formula & space group & functional & remark & result \\
\hline
Rb2Mn(SO4)2·6H2O & P21/c & r2SCAN+U & - & electron effective mass along a direction 2° from the reciprocal axis c* 0.51 mₑ; electron effective mass in a direction tilted 2 degrees from the a axis 0.52 mₑ; effective mass of electrons along the crystallographic b axis 0.53 mₑ \\
Ti$_{4}$Zn$_{3}$Al & #47 & r²SCAN & metallic, and in good metals electrons carry most of the heat & B/G 1.70; longitudinal wave velocity 6.09 km s⁻¹; transverse sound velocity 3.50 km s⁻¹; average speed of sound 3.89 km s⁻¹; Debye temp. 463 K; κ$_{ph}$,min 1.2 W/m-K \\
HfVCAs & #186 & r²SCAN & - & imaginary part of the interband dielectric function at 3 eV 13; imaginary part of the interband dielectric function at 5 eV 13 \\
AgBi$_{2}$IrO$_{6}$ & #146 & r²SCAN & - & electronic density of states N(E$_{F}$) with SO coupling 0.14 per eV per atom \\
Mn$_{2}$V$_{2}$O$_{7}$ & #14 & r2SCAN+U & - & linear pressure coefficient of E$_{g}$ -32.9 meV/GPa; theoretical derivative of the band gap with respect to ln V 2.68 eV; theoretical direct band gap deformation potential ∂E$_{g}$,dir/∂ln V 2.77 eV; slope of ln(magnetic moment) vs. ln(volume) 0.06; bulk modulus −V(∂P/∂V) 81.5 GPa \\
Sc$_{7}$Cl$_{10}$ & #12 & r²SCAN & - & closest Sc–Cl contact distance 2.44 angstrom \\
Ca3RhZn8 & R3m & r²SCAN & - & ratio of absorption cross-section to particle volume for a small sphere suspended in water at wavelengths of 400 to 700 nm 18 μm²/μm³; ratio of absorption cross-section to particle volume for a small sphere suspended in water at wavelengths of 700 to 1350 nm 4.3 μm²/μm³ \\
IrPd3Al4 & P4/mmm & r²SCAN & - & ρλ along the worst axis 11.2 ×10⁻¹⁶ Ω m² \\